{"formula": "In2Al4N5As", "sg": "P3m1", "case": "Pb-on-In substitution (PbIn) (site 2 of 2), 1 out of 8", "xc": "MS-PBEl", "remark": "doubtful", "net spin moment of the cell [μB]": 0.126, "largest spin moment on one atom [μB]": 0.048}
{"formula": "RbBrCl2", "sg": "P63/mmc", "case": "neutral Rb vacancy (VRb), simulation box of 32 atoms", "xc": "BEEF-vdW", "net spin moment of the cell [μB]": 0.990, "largest spin moment on one atom [μB]": 0.058}
{"formula": "MoO3-II", "case": "Pd-on-Mo substitution (PdMo), 1 out of 8", "xc": "r²SCAN", "net spin moment of the cell [μB]": 2, "largest spin moment on one atom [μB]": 0.823}
{"formula": "AgAlTe2", "sg": "I-42d", "case": "As substituting for Te, 1 in 16", "xc": "SCAN+rVV10", "net spin moment of the cell [μB]": 0.966, "largest spin moment on one atom [μB]": 0.185}
{"formula": "In6P4AsSb", "sg": "P3m1", "case": "neutral In vacancy (VIn) (site 1 of 6), simulation box of 36 atoms", "xc": "N12", "remark": "doubtful: the moment doesn't fit the electron count, so bands are partly filled on this k-mesh", "net spin moment of the cell [μB]": 1.453, "largest spin moment on one atom [μB]": 0.185}
{"formula": "CuTa2O6", "sg": "Immm", "case": "W-on-Ta substitution (WTa), 1 out of 8", "xc": "r²SCAN", "net spin moment of the cell [μB]": 3, "largest spin moment on one atom [μB]": 0.554}
{"formula": "K2NaInP2", "sg": "C2/c", "case": "S-on-P substitution (SP), 1 out of 8", "xc": "r²SCAN", "remark": "doubtful", "net spin moment of the cell [μB]": 0.436, "largest spin moment on one atom [μB]": 0.077}
{"formula": "Mo2S2SeTe", "sg": "P-6m2", "case": "I-on-Se substitution (ISe), 1 out of 6", "xc": "r2SCAN+D3(BJ)", "net spin moment of the cell [μB]": 0.994, "largest spin moment on one atom [μB]": 0.230}
{"formula": "davemaoite (CaSiO3)", "sg": "Pm-3m", "case": "Fe-on-Si substitution (FeSi), 1 out of 8", "xc": "r²SCAN", "net spin moment of the cell [μB]": 4, "largest spin moment on one atom [μB]": 3.363}
{"formula": "MoIr2Co", "sg": "Amm2", "case": "neutral Ir vacancy (site 2 of 3), 32-atom cell", "xc": "HSE12s", "remark": "doubtful", "net spin moment of the cell [μB]": 16.15}
{"formula": "Cs2LuAgCl6", "sg": "Fm-3m", "case": "neutral Lu vacancy (VLu), simulation box of 40 atoms", "xc": "mTASK", "net spin moment of the cell [μB]": 2.988, "largest spin moment on one atom [μB]": 0.423}
{"formula": "BaCaO2", "sg": "Pnma", "case": "Y-on-Ba substitution (YBa), 1 out of 8", "xc": "r2SCAN+D3(BJ)", "net spin moment of the cell [μB]": 0.993, "largest spin moment on one atom [μB]": 0.067}
{"formula": "kesterite-type Cu2ZnSnS4", "case": "Pd-on-Zn substitution (PdZn), 1 out of 4", "xc": "GGA-PBEsol", "remark": "doubtful: the moment doesn't fit the electron count, so bands are partly filled on this k-mesh", "net spin moment of the cell [μB]": 0.592, "largest spin moment on one atom [μB]": 0.145}
{"formula": "TaVO5", "sg": "P4/nmm", "case": "Sn-on-vanadium substitution (Sn_V), 1 out of 4", "xc": "GGA-PBEsol", "net spin moment of the cell [μB]": 0.927, "largest spin moment on one atom [μB]": 0.069}
{"formula": "beta-Lu2Si2O7", "case": "Ba-on-Lu substitution (BaLu), 1 out of 6", "xc": "r²SCAN", "net spin moment of the cell [μB]": 1, "largest spin moment on one atom [μB]": 0.159}
{"formula": "KSO4", "sg": "P-1", "case": "P-on-O substitution (PO) (site 4 of 4), 1 out of 16", "xc": "GGA-PBEsol", "net spin moment of the cell [μB]": 1, "largest spin moment on one atom [μB]": 0.197}
{"formula": "InAl3PAs3", "sg": "R3m", "case": "Ti-on-In substitution (TiIn), 1 out of 4", "xc": "vdW-DF-cx", "net spin moment of the cell [μB]": 1, "largest spin moment on one atom [μB]": 0.761}
{"formula": "MgTe", "sg": "R-3m", "case": "Bi-on-Mg substitution (BiMg), 1 out of 14", "xc": "rSCAN", "net spin moment of the cell [μB]": 1, "largest spin moment on one atom [μB]": 0.335}
{"formula": "CoO8Cl2", "case": "Br-on-Cl substitution (BrCl) in a sheet, 1 out of 6", "xc": "GGA-PBEsol", "net spin moment of the cell [μB]": 9, "largest spin moment on one atom [μB]": 2.479}
{"formula": "Hf5Al2N3", "sg": "R-3m", "case": "Co-on-Al substitution (CoAl), 1 out of 8", "xc": "HSE06", "net spin moment of the cell [μB]": 2.743, "largest spin moment on one atom [μB]": 2.443}
{"formula": "ilmenite-type MgGeO3", "sg": "R-3", "case": "W-on-Ge substitution (WGe), 1 out of 8", "xc": "mBEEF", "net spin moment of the cell [μB]": 2, "largest spin moment on one atom [μB]": 1.532}
{"formula": "Ag2B2S3Se", "sg": "C2", "case": "As-on-S substitution (AsS) (site 2 of 2), 1 out of 12", "xc": "GGA-PBEsol", "remark": "doubtful: the moment doesn't fit the electron count, so bands are partly filled on this k-mesh", "net spin moment of the cell [μB]": 0.848, "largest spin moment on one atom [μB]": 0.197}
{"formula": "ZrTeS4", "sg": "Pmn21", "case": "Br-on-S substitution (BrS) (site 1 of 4), 1 out of 16", "xc": "rev-vdW-DF2", "remark": "doubtful", "net spin moment of the cell [μB]": 0.103, "largest spin moment on one atom [μB]": 0.031}
{"formula": "Au2BrI", "case": "S-on-I substitution (SI) in a sheet, 1 out of 9", "xc": "vdW-DF-cx", "remark": "doubtful: the moment doesn't fit the electron count, so bands are partly filled on this k-mesh", "net spin moment of the cell [μB]": 0.567, "largest spin moment on one atom [μB]": 0.234}
{"formula": "Zn7S6Se", "sg": "R3m", "case": "neutral Zn vacancy (VZn) (site 2 of 7), simulation box of 42 atoms", "xc": "LDA", "remark": "doubtful: the moment doesn't fit the electron count, so bands are partly filled on this k-mesh", "net spin moment of the cell [μB]": 0.872, "largest spin moment on one atom [μB]": 0.097}
{"formula": "Cu2NiSiO5", "sg": "C2/m", "case": "neutral Ni interstitial, 36-atom cell", "xc": "r²SCAN", "net spin moment of the cell [μB]": 15.96, "largest spin moment on one atom [μB]": 1.693}
{"formula": "RbSc5Te8", "sg": "C2/m", "case": "neutral Te vacancy (VTe) (site 1 of 4), simulation box of 28 atoms", "xc": "GGA-PBEsol", "remark": "doubtful: it relaxed to a cell whose proportions differ from the given one's by over 8%", "net spin moment of the cell [μB]": 1.308, "largest spin moment on one atom [μB]": 0.137}
{"formula": "Al4P2AsSb", "sg": "I-4", "case": "Se-on-P substitution (SeP) (site 1 of 2), 1 out of 8", "xc": "optB88-vdW", "remark": "doubtful", "net spin moment of the cell [μB]": 0.038, "largest spin moment on one atom [μB]": 0.002}
{"formula": "NaYCoWO6", "sg": "P21", "case": "neutral Y-on-Na antisite, 40-atom cell", "xc": "HISS", "net spin moment of the cell [μB]": 10, "largest spin moment on one atom [μB]": 2.695}
{"formula": "beta-MgMoO4", "case": "In-on-Mg substitution (InMg) (site 1 of 2), 1 out of 4", "xc": "r²SCAN", "net spin moment of the cell [μB]": 1, "largest spin moment on one atom [μB]": 0.227}
{"formula": "MnCd7As16", "sg": "C2", "case": "two solute atoms far from each other", "xc": "r²SCAN", "net spin moment of the cell [μB]": 10, "largest spin moment on one atom [μB]": 4.496, "interaction energy of the pair (negative for attraction) [eV]": 0.011}
{"formula": "LiO", "sg": "C2/m", "case": "Mg-on-Li substitution (MgLi), 1 out of 24", "xc": "mTASK", "net spin moment of the cell [μB]": 1, "largest spin moment on one atom [μB]": 0.481}